Task: estimate the DFT-PBEsol result for Mo at the symmetric (20-21)[1-210] tilt GB in Ru (hcp) (solute coverage of 1.39 nm⁻²) (remark: the same calculation in r2SCAN missed its lab check).
Answer: segregation energy at the most favorable segregation site, referenced to the lowest-energy bulk Ru site (negative means segregation is favorable) -0.22 eV